Calculated properties

Ba2Pt2Sr in P4/mbm, tetragonal
functional: r2SCAN
field gradient Vzz (Pt): 2.30 ×10²¹ V/m²
field gradient's asymmetry (Pt): 0.96

MnCu8 in I4/mmm
functional: r2SCAN + spin-orbit coupling
orbital moments (spins along c, Mn): 0.009 μB
orbital moments (spins along a, Mn): 0.010 μB

monoclinic fergusonite lutetium niobate, Lu-on-Nb antisite, Δμ at the growth limit of lowest defect ΔHf
functional: r2SCAN with HSE06 band edges
formation energy with Fermi level at valence band top (charge -1): 4.52 eV
formation energy with Fermi level at valence band top (charge -2): 5.90 eV

AuSnP2 in C2/m
functional: r2SCAN
field gradient Vzz (Au): -30.0 ×10²¹ V/m²
field gradient's asymmetry (Au): 0.43
quadrupole coupling size (Au): 397 MHz
highest NQR line (Au): 205 MHz

Ta3Fe8Al in P3m1
functional: r2SCAN + spin-orbit coupling
orbital moments (spins along c, Al): -0.004 μB
orbital moments (spins along a, Al): -0.007 μB

a-In0.6Si0.4O1.46N0.16 in contact with 4H-SiC
functional: r2SCAN
remark: a learned potential made the glass
insulator's optical permittivity: 3.514

AuIn2Y3 in P4/mmm, tetragonal
functional: r2SCAN
field gradient Vzz (Au): 6.47 ×10²¹ V/m²
field gradient's asymmetry (Au): 0.00
quadrupole coupling size (Au): 85.6 MHz
highest NQR line (Au): 42.8 MHz

AuSb3 in R-3m, 197Au Mössbauer spectrum
functional: r2SCAN+rVV10
quadrupole splitting (Au): 0.31 mm/s
field gradient Vzz (Au): 2.95 ×10²¹ V/m²
field gradient's asymmetry (Au): 0.00

thallium hexachlorostannate in Fm-3m, cubic, hole carriers
functional: HSE06 + spin-orbit coupling
Seebeck coefficient at 900 K (doping 1e+18 per cm³): 768 μV/K
Seebeck coefficient at 900 K (doping 1e+19 per cm³): 570 μV/K
Seebeck coefficient at 900 K (doping 1e+20 per cm³): 373 μV/K
Seebeck coefficient at 900 K (doping 1e+21 per cm³): 190 μV/K

K2NiF4-type strontium orthotitanate, Nb-for-Ti substitution, Δμ at the growth limit of lowest defect ΔHf
functional: r2SCAN with HSE06 band edges
remark: further charges may be stable; Its formation energy is below zero at every Fermi level, so either the crystal takes up this defect in bulk, or a competing phase that would limit it isn't listed
formation energy with Fermi level at valence band top (charge +1): -3.62 eV
formation energy with Fermi level at valence band top (charge 0): -0.11 eV

ordered AgBSe0.5S1.5 in C2, monoclinic
functional: r2SCAN
rms displacement along one axis at 298 K (Ag): 0.143 Å
rms displacement along one axis at 298 K (B): 0.090 Å
rms displacement along one axis at 298 K (Se): 0.100 Å
rms displacement along one axis at 298 K (S): 0.092 Å

AgFe(SeO3)2 in Pna21
functional: r2SCAN + spin-orbit coupling
orbital moments (spins along b, Fe): 0.017 μB
orbital moments (spins along a, Fe): 0.017 μB

ordered Ba2Mg0.5Zn0.5 in P4/mmm, tetragonal
functional: r2SCAN
mean Bader basin volume (Ba): 45.5 Å³
mean Bader basin volume (Mg): 53.2 Å³
mean Bader basin volume (Zn): 47.5 Å³

Mg2IrGe in P63/mmc, 193Ir Mössbauer spectrum
functional: r2SCAN
quadrupole splitting (Ir): -1.09 mm/s
field gradient Vzz (Ir): -7.08 ×10²¹ V/m²
field gradient's asymmetry (Ir): 0.00

Y2Sc2Sn2N in I4/mmm
functional: r2SCAN
spin wave stiffness: 1500 meV Å²
exchange stiffness: 3.7 pJ/m

Ca4N4Ti in P-1, triclinic
functional: r2SCAN + spin-orbit coupling
undoped Seebeck coefficient (900 K): -828 μV/K

inverse spinel magnesium gallate in Imma, orthorhombic, Ga-on-Mg antisite, Δμ at the growth limit of lowest defect ΔHf
functional: r2SCAN with HSE06 band edges
remark: further charges may be stable
formation energy with Fermi level at valence band top (charge 0): 0.64 eV

SrAlOsO6 in P312, 189Os Mössbauer spectrum
functional: r2SCAN
quadrupole coupling (Os): -24.76 mm/s
field gradient Vzz (Os): -34.8 ×10²¹ V/m²
field gradient's asymmetry (Os): 0.10

Ag6AuPd in P-6m2, hexagonal, 197Au Mössbauer spectrum
functional: r2SCAN
quadrupole splitting (Au): 0.21 mm/s
field gradient Vzz (Au): 1.99 ×10²¹ V/m²
field gradient's asymmetry (Au): 0.00

Fe9ScZr2 in R-3m, rhombohedral
functional: r2SCAN + spin-orbit coupling
orbital moments (spins along c, Sc): -0.007 μB
orbital moments (spins along c, Zr): -0.022 μB
orbital moments (spins along a, Zr): -0.018 μB

γ-CuI in F-43m, on the r2SCAN+rVV10 structure
functional: r2SCAN+rVV10 with independent particles and G0W0's gap, at long wavelengths
refractive index: 2.27
experiment: refractive index = 2.346 (cubic, at 589 nm)

Be(0001) deposited on MgO(001)
functional: r2SCAN+rVV10
spacing: 2.99 Å

CrF8Na2 in C2/m, monoclinic
functional: r2SCAN
net magnetic moment: 0.00 μB/atom

Au2Ga2LaZn in P-3m1, trigonal, 197Au Mössbauer spectrum
functional: r2SCAN
quadrupole splitting (Au): 0.77 mm/s
field gradient Vzz (Au): 7.21 ×10²¹ V/m²
field gradient's asymmetry (Au): 0.00

delafossite CuLaO2, hole carriers
functional: HSE06 + spin-orbit coupling
Seebeck coefficient at 900 K (doping 1e+18 per cm³): 877 μV/K
Seebeck coefficient at 900 K (doping 1e+19 per cm³): 678 μV/K
Seebeck coefficient at 900 K (doping 1e+20 per cm³): 480 μV/K
Seebeck coefficient at 900 K (doping 1e+21 per cm³): 282 μV/K

BCMn2Zr in Cmcm, orthorhombic
functional: r2SCAN + spin-orbit coupling
magnetic anisotropy constant: 0.68 MJ/m³
magnetic anisotropy energy: 0.12 meV per magnetic atom

CaIn3Ir in Pnma, orthorhombic, 193Ir Mössbauer spectrum
functional: r2SCAN
quadrupole splitting (Ir): -0.82 mm/s
field gradient Vzz (Ir): -4.93 ×10²¹ V/m²
field gradient's asymmetry (Ir): 0.67

P4mm PbTiO3(210) on I-43m Li3NbO4(100)
functional: r2SCAN+rVV10 with HSE06 band edges
valence offset (film less substrate): 1.74 eV
conduction offset (film less substrate): -0.90 eV

2H-barium nickelate in P63/mmc, hexagonal, H at an interstitial site, Δμ at the growth limit of lowest defect ΔHf
functional: r2SCAN with HSE06 band edges
formation energy with Fermi level in mid gap: 0.28 eV

F13Hf2Na5 in C2/m, monoclinic, Sc-for-Hf substitution, Δμ at the growth limit of lowest defect ΔHf
functional: r2SCAN with HSE06 band edges
remark: further charges may be stable
formation energy with Fermi level in mid gap: -0.98 eV

CaHgLi in Cmcm, orthorhombic
functional: r2SCAN
field gradient Vzz (Hg): -2.45 ×10²¹ V/m²
field gradient's asymmetry (Hg): 0.79
quadrupole coupling size (Hg): 22.9 MHz
highest NQR line (Hg): 12.6 MHz

Cs9GaO4 in I4/mcm, tetragonal
functional: HSE06
calculated least direct gap: 0.23 eV